Calculated properties

With DFT-PBEsol, we obtain for Ga at a substitutional site (Ga(Si)) in elemental silicon-I (q = -1) a Ga-Si bond length (4 nearest Si atoms) of 2.37 Å and a spring constant along the Ga–Si axis for each of the 4 nearest Si atoms of 7.2 eV/Å².